Q: What does PBEsol on HSE06 geometries give for an Al–Al defect pair (Al_Si–Al_Si) in 4H-silicon carbide (4H polytype, charge 0, spin 1, on the quasi-cubic site of Si and the quasi-cubic site of Si, about Cs symmetry, nucleus: C with 3 Si at 1.85 to 1.86 Å and 1 Al at 2.00 Å, 3.15 Å from the atom with the most spin, mean of 2 alike) (remark: the ground state is unsure; probably depends on the cell's size)?
A: The ¹³C Fermi contact term a is 4.18 MHz, the ¹³C anisotropic hyperfine parameter b (A∥ = a + 2b) is 4.19 MHz and the site spin magnetisation (Voronoi-cell integration) is 0.110 electrons.

Q: What does r²SCAN on HSE06 geometries give for Al on C's site next to a vacancy of C in C (space group Fd-3m) (charge -2, spin 1/2, about C2h symmetry, nucleus: C with 4 C at 1.54 to 1.55 Å, 2.47 Å from the atom with the most spin, mean of 4 alike) (remark: in a test radical the isotropic part was over 25% off the all-electron value)?
A: The ¹³C Fermi contact term a is 9.08 MHz and the ¹³C anisotropic hyperfine parameter b (A∥ = a + 2b) is 1.63 MHz.